## m-ZrO2(-111) hydroxylated with 4.5 bridging OH nm⁻², reaction O-H* + Ru(EtCp)(dmpd) → O-Ru(dmpd)* + EtCpH (Ru(EtCp)(dmpd) = (2,4-dimethylpentadienyl)(ethylcyclopentadienyl)ruthenium), 1.33 nm² periodic slab model
ωB97M-V//r²SCAN+rVV10 results
remark: not checked against measurements
energy of the adsorbed products relative to the separated reactants: 0.45 eV
E(separated products) − E(separated reactants): 1.95 eV
energy cost of desorbing the volatile by-product: 1.51 eV